With PBEsol, we obtain for a (100) surface slab of ZrCoBC (slab thickness of about 10 Å, indexed in the ordered cell, Co atoms nearest the surface replaced with Mn) a magnetization M of 0.23 μB/atom.
Calculations on MnBe<sub>3</sub>Se<sub>4</sub> in P-43m, no. 215 with r2SCAN (remark: not the ground state) yield a magnetization M of 0.62 μB/atom.